Simulation summary

When the (111) surface of L12 LaSn3 (Pm-3m) (ending in LaSn3 over LaSn3) is calculated with r²SCAN, the surface energy σ is 0.51 J/m^2.
We ran HSE on Hf on Al's site next to a vacancy of Al in θ-Al2O3 (C2/m) (remark: at or just beyond a band edge in HSE06) and found that its E(3-/2-) - E_VBM is 6.73 eV and its E_CBM - E(3-/2-) is -0.16 eV.
We ran r²SCAN on the (131) surface plane of BS2Se3Y6 (#12) (outermost layer Y, subsurface Y4BSe3S2) and found that its perpendicular relaxation of the outermost yttrium atoms away from the slab's central plane is -0.37 Å.
We ran r²SCAN on the (01-12) surface of SrPt2Al (R-3m) (ending in Pt2Al over Sr) and found that its average surface stress (fxx + fyy)/2 (positive in tension) is 2.1 N/m.